First-principles data

We ran DFT (r2SCAN) on ErFS in P4/nmm, no. 129 (remark: not the ground state) and found that its net magnetization is 1.0 μ_B/atom.

When a (001)-cut slab of WCr$_2$ intermetallic (thickness ~13 Å, V replacing the outermost Cr atoms) is calculated with DFT-LDA, the net magnetization is 0.3 μ_B/atom.

We ran DFT (r2SCAN) on a (001)-cut slab of Fe$_2$Pd$_8$Au intermetallic (slab thickness of about 12 Å, indexed in the ordered cell, Pd atoms nearest the surface replaced with Ni) and found that its net magnetization is 0.9 μ_B/atom.

When a (110)-cut slab of Fe$_2$CuAl$_3$ intermetallic (thickness ~8 Å, Au replacing the outermost Cu atoms) is calculated with hybrid DFT (HSE06), the net magnetization is 0.8 μ_B/atom.